ωB97M-V/C-PCM//B3LYP-D4 gives the aqueous cleavage of the B-N bond of B(NH2)(OH)-NHB(NH2)2 (a cluster model of boron nitride) by HF2⁻ (3 additional explicit water molecules, 1 M etchant, associative mechanism) (remark: this method missed its lab check; the change with temperature is unreliable) a log10 of the pseudo-first-order Eyring rate constant per bond in s⁻¹ at 80 °C and 1 mol/L etchant of 1.3.
r²SCAN-D4/SMD//B3LYP-D4 gives the aqueous cleavage of the Si-Si bond of SiH(OH)-SiH2 in the ring SiH(OH)(SiH2)4 (a cluster model of amorphous silicon) by OH⁻ (3 more waters included explicitly, 1 mol dm⁻³ etchant, proceeds directly with no adduct) (remark: this method missed its lab check; the change with temperature is unreliable; a lower path may exist) a log10 of the pseudo-first-order Eyring rate constant per bond in s⁻¹ at 80 °C and 1 mol/L etchant of 1.7.
DLPNO-CCSD(T)/CBS//B3LYP-D4 plus ωB97M-V/SMD solvation gives the aqueous-phase reaction of HF with Si(OH)3-SiH3 (Si cluster model) that breaks the Si-Si bond (4 additional explicit water molecules, 1 M etchant, associative mechanism) (remark: this method missed its lab check; the change with temperature is unreliable) a log10 of the pseudo-first-order Eyring rate constant per bond in s⁻¹ at 80 °C and 1 mol/L etchant of 0.0.
ωB97M-V/C-PCM//B3LYP-D4 predicts that the aqueous cleavage of the Si-Si bond of Si(OH)-Si at a corner of a ten-atom cage cut from silicon and capped with H, as on a (111) face (a cluster model of silicon) by HF (3 additional explicit water molecules, 1 M etchant, associative mechanism) (remark: this method missed its lab check; the change with temperature is unreliable; rough, as its top isn't a saddle) has a log10 of the pseudo-first-order Eyring rate constant per bond in s⁻¹ at 80 °C and 1 mol/L etchant of -3.1.
r²SCAN-D4/SMD//B3LYP-D4 predicts that the aqueous cleavage of the Si-O bond of Si(OH)F2-OSiH3 (a cluster model of SiO2) by HF with H3PO4 (3 further explicit waters, etchant at 1 mol/L, its parts already together, associative path) (remark: this method missed its lab check; the change with temperature is unreliable) has a log10 of the pseudo-first-order Eyring rate constant per bond in s⁻¹ at 80 °C and 1 mol/L preassociated etchant of 5.8 and a log10 of the pseudo-first-order Eyring rate constant per bond in s⁻¹ at 160 °C and 1 mol/L preassociated etchant of 5.2.
r²SCAN-D4/SMD//B3LYP-D4 predicts that the aqueous cleavage of the Si-N bond of Si(NH2)3-NHSi(NH2)3 (a cluster model of silicon nitride) by OH⁻ (3 further explicit waters, etchant at 1 mol/L, associative path) (remark: this method missed its lab check; the change with temperature is unreliable; ωB97M-V's Si-N barriers are far below those from measured etch rates) has a log10 of the pseudo-first-order Eyring rate constant per bond in s⁻¹ at 80 °C and 1 mol/L etchant of 1.1.
DLPNO-CCSD(T)/CBS//B3LYP-D4 plus ωB97M-V/SMD solvation gives the aqueous oxidation of the Si-C bond of Si(OH)3-CH3 (a cluster model of a low-k organosilicate) by H2O2 with F⁻ (stepwise oxidation by 1 molar preassociated etchant with 3 added explicit waters) (remark: this method missed its lab check; the change with temperature is unreliable) a log10 of the pseudo-first-order Eyring rate constant per bond in s⁻¹ at 80 °C and 1 mol/L preassociated etchant of -10.4.
PBE0-D3(BJ)/SMD//B3LYP-D4 gives the aqueous oxidation of the Si-Si bond of SiH3-SiH3 (a cluster model of silicon) by H2O2 with HF (one-step oxidation mechanism, with 3 additional explicit waters, etchant as a preformed complex at 1 M) (remark: this method missed its lab check; the change with temperature is unreliable) a log10 of the pseudo-first-order Eyring rate constant per bond in s⁻¹ at 80 °C and 1 mol/L preassociated etchant of -5.8.
LC-ωPBE-D3(BJ)/SMD//B3LYP-D4 predicts that the B-O bond-breaking reaction in wet etching of borosilicate glass (modeled as a B(OH)2-OSi(OH)3 cluster) by aqueous H3PO4 (3 additional explicit water molecules, 1 M etchant, associative mechanism) (remark: this method missed its lab check; the change with temperature is unreliable) has a log10 of the pseudo-first-order Eyring rate constant per bond in s⁻¹ at 80 °C and 1 mol/L etchant of 3.8 and a log10 of the pseudo-first-order Eyring rate constant per bond in s⁻¹ at 160 °C and 1 mol/L etchant of 3.5.
r²SCAN-D4/SMD//B3LYP-D4 predicts that Si–O bond hydrolysis of the low-k SiCOH model cluster Si(CH3)2(OH)-OSiH3 in liquid water (+3 explicit H2O, pure H2O, associative) (remark: this method missed its lab check; the change with temperature is unreliable) has a log10 of the pseudo-first-order Eyring rate constant per bond in s⁻¹ at 80 °C in pure water of -5.6 and a log10 of the pseudo-first-order Eyring rate constant per bond in s⁻¹ at 160 °C in pure water of -4.0.
ωB97M-V/C-PCM//B3LYP-D4 predicts that H3O⁺-mediated acid hydrolysis of Ge(OH)3-Cl at the germanium–chlorine bond in aqueous media (3 additional explicit water molecules, 1 M etchant, associative mechanism) (remark: this method missed its lab check; the change with temperature is unreliable; probably too high, as the hydronium must stay beside the bond) has a log10 of the pseudo-first-order Eyring rate constant per bond in s⁻¹ at 80 °C and 1 mol/L etchant of -2.2 and a log10 of the pseudo-first-order Eyring rate constant per bond in s⁻¹ at 160 °C and 1 mol/L etchant of -1.5.
LC-ωPBE-D3(BJ)/SMD//B3LYP-D4 predicts that B-O bond breaking by HF(aq) in B2O3 modeled as a B(OH)2-OB(OH)2 cluster (3 additional explicit water molecules, 1 M etchant, associative mechanism) (remark: this method missed its lab check; the change with temperature is unreliable) has a log10 of the pseudo-first-order Eyring rate constant per bond in s⁻¹ at 80 °C and 1 mol/L etchant of 3.6.